According to r2SCAN, Zn₄HfSc₃ in P4/mmm, tetragonal has a lattice parameter a of 3.306 Å and a cell parameter along the c axis of 13.35 Å.

At the PBEsol level, substitutional zinc on the manganese site (Zn_{Mn}) in SnRuMnTi in F4̄3m, cubic (1 out of 8) shows a lattice parameter a of 6.164 Å, an average bond length at the dopant site (8 nearest neighbors) of 2.716 Å and a lattice volume change on a per-atom basis of 0.877 %.

At the r2SCAN level, SnSi₅C₆ in Cm, monoclinic shows a lattice parameter a of 11.72 Å, a lattice parameter b of 3.150 Å and a cell parameter along the c axis of 7.559 Å.

According to r2SCAN, Zn₃Au₉La in P1̄, triclinic has a lattice parameter a of 5.357 Å, a lattice parameter b of 6.914 Å and a cell parameter along the c axis of 7.238 Å.

At the r2SCAN level, substitutional tantalum on the hafnium site (Ta_{Hf}) in GaHf₂N in R3̄m, rhombohedral (1 out of 14) shows a lattice parameter a of 3.192 Å, a cell parameter along the c axis of 20.73 Å, an average bond length at the dopant site (3 nearest neighbors) of 2.178 Å and a lattice volume change on a per-atom basis of -0.788 %.

According to PBEsol, a (10-10) film of Sc3Ga (about 11 Å thick) has a lattice parameter a of 4.918 Å, a lattice parameter b of 6.165 Å, an average nearest-neighbour interatomic distance of 2.948 Å and a thickness d from the bottommost to the topmost atom of 8.740 Å.

At the r2SCAN level, Ti₇C₃N₄ in R3̄m, rhombohedral shows a lattice parameter a of 3.020 Å and a cell parameter along the c axis of 51.86 Å.

At the r2SCAN level, substitutional tantalum on the hafnium site (Ta_{Hf}) in WZr₃HfC₅ in R3m, rhombohedral (1 out of 4) shows a lattice parameter a of 3.265 Å, a cell parameter along the c axis of 39.88 Å, an average bond length at the dopant site (6 nearest neighbors) of 2.254 Å and a lattice volume change on a per-atom basis of -0.282 %.

At the HSE06 level, CdPb₅S₆ in P3̄m1, trigonal shows a lattice parameter a of 4.159 Å, a cell parameter along the c axis of 20.37 Å, a theoretical density of 7.296 g cm⁻³, an average nearest-neighbour interatomic distance of 2.926 Å and a min. internuclear distance of 2.797 Å.

According to r2SCAN, GaZn₂Y₃ in C2/m, monoclinic has a lattice parameter a of 8.739 Å, a lattice parameter b of 5.035 Å, a cell parameter along the c axis of 6.192 Å, a theoretical density of 5.695 g cm⁻³, an average nearest-neighbour interatomic distance of 3.034 Å and an average nearest-neighbor distance around Zn (CN = 14) of 3.285 Å.

According to r2SCAN, substitutional copper on the magnesium site (Cu_{Mg}) in Zn₃LaMg₂ in P6/mmm, hexagonal (1 out of 12) has a lattice parameter a of 5.589 Å, a cell parameter along the c axis of 4.438 Å, an average bond length at the dopant site (6 nearest neighbors) of 2.648 Å and a lattice volume change on a per-atom basis of -1.590 %.

According to HSE06, substitutional calcium on the magnesium site (Ca_{Mg}) in HfMgN₂ in I4₁/amd, tetragonal (dopant: Ca, 25%) has a lattice parameter a of 4.450 Å, a cell parameter along the c axis of 9.274 Å, an average bond length at the dopant site (6 nearest neighbors) of 2.356 Å and a lattice volume change on a per-atom basis of 4.130 %.

According to r2SCAN, In4GaN5 in I4/m has a lattice parameter a of 7.237 Å, a cell parameter along the c axis of 4.607 Å, a theoretical density of 8.246 g cm⁻³, an average nearest-neighbour interatomic distance of 2.220 Å and an average nearest-neighbor distance around N (CN = 6) of 2.295 Å.

According to r2SCAN, substitutional scandium on the hafnium site (Sc_{Hf}) in RhZr₃Hf₃Sb₂ in P31m, trigonal (1 out of 9) has a lattice parameter a of 7.814 Å, a cell parameter along the c axis of 3.643 Å, an average bond length at the dopant site (2 nearest neighbors) of 2.664 Å and a lattice volume change on a per-atom basis of 0.124 %.

At the r2SCAN level, Ga₄Co₂Hf₃ in P6̄, hexagonal shows a lattice parameter a of 6.554 Å and a cell parameter along the c axis of 3.785 Å.

At the PBEsol level, La₆CN₂ in P1̄, triclinic shows a lattice parameter a of 3.636 Å, a lattice parameter b of 7.685 Å, a cell parameter along the c axis of 8.971 Å, a theoretical density of 6.287 g cm⁻³, an average nearest-neighbour interatomic distance of 2.508 Å and a min. internuclear distance of 2.496 Å.

At the HSE06 level, substitutional bismuth on the tantalum site (Bi_{Ta}) in M-TaYO₄ (1 out of 4) shows a lattice parameter a of 7.052 Å, a lattice parameter b of 11.00 Å, a cell parameter along the c axis of 5.097 Å, an average bond length at the dopant site (4 nearest neighbors) of 2.009 Å and a lattice volume change on a per-atom basis of 1.812 %.

At the r2SCAN level, substitutional thallium on the cadmium site (Tl_{Cd}) in černýite (SnCdCu₂S₄) (1 out of 4) shows a lattice parameter a of 5.636 Å, a cell parameter along the c axis of 10.85 Å, an average bond length at the dopant site (4 nearest neighbors) of 2.735 Å and a lattice volume change on a per-atom basis of 1.650 %.

At the r2SCAN level, substitutional iron on the ruthenium site (Fe_{Ru}) in NiRu₂Mo in P4/mmm, tetragonal (1 out of 16) shows a lattice parameter a of 3.799 Å, a cell parameter along the c axis of 3.651 Å, an average bond length at the dopant site (12 nearest neighbors) of 2.646 Å and a lattice volume change on a per-atom basis of -0.353 %.

At the r2SCAN level, Sr3CaSn4O12 in Pm shows a lattice parameter a of 5.668 Å, a lattice parameter b of 8.043 Å and a cell parameter along the c axis of 5.724 Å.

According to HSE06, substitutional bismuth on the gallium site (Bi_{Ga}) in hexagonal GaP (dopant: Bi, 4.17%) has a lattice parameter a of 3.886 Å, a cell parameter along the c axis of 6.373 Å, an average bond length at the dopant site (4 nearest neighbors) of 2.709 Å and a lattice volume change on a per-atom basis of 2.099 %.

At the r2SCAN level, Ga₅In₂As₅Sb₂ in Cm, monoclinic shows a lattice parameter a of 7.264 Å, a lattice parameter b of 4.194 Å and a cell parameter along the c axis of 24.14 Å.

According to HSE06, MgCaGe in P4/nmm, tetragonal has a lattice parameter a of 4.409 Å, a cell parameter along the c axis of 7.351 Å, a theoretical density of 3.184 g cm⁻³, an average nearest-neighbour interatomic distance of 2.894 Å and an average nearest-neighbor distance around Ge (CN = 9) of 3.019 Å.

At the HSE06 level, substitutional selenium on the sulfur site (Se_{S}) (next to 1 S) in Pd₂BaS₄ in P2₁/m, monoclinic (1 out of 32) shows a lattice parameter a of 6.720 Å, a lattice parameter b of 6.834 Å, a cell parameter along the c axis of 7.279 Å, a mean shortest interatomic distance from the doping site of 2.234 Å and a lattice volume change on a per-atom basis of 0.275 %.